Simulation summary

According to r2SCAN, Fe3GaN [R-3m] has an imaginary part of the interband dielectric function at 3 eV of 19 and an imaginary part of the interband dielectric function at 5 eV of 10.